r2SCAN run on Ru4ScLiSb2 (space group P4/mmm, tetragonal) finished: net magnetic moment = 0.00 μB/atom